O interstitial in amorphous InGaZnO₄, at a site where it rests at charge 0 as a peroxide ion, with O bonded to Zn at 1.97 Å, Zn at 2.02 Å, In at 2.52 Å, and O bonded to Ga at 1.92 Å, In at 2.23 Å by HISS (remark: a learned potential made the glass; not checked against measurements, and a related check on crystals missed; one site in one model) -> transition level below conduction band (0/-2) 1.23 eV, transition level above valence band (0/-2) 2.20 eV